First-principles data

Calculations on Fe5Co6Si (Immm) with HSE06 yield a net magnetic moment of 2.16 μB/atom. With HSE06, we obtain for the MgPtIn(1 1 0) surface (No. 216) (6.7 Å thick) a theoretical band gap of 0.00 eV.